Calculations on MgZnSiS₄ (Imma, #74) with DFT (r2SCAN) yield an electron band mass of 0.47 m0.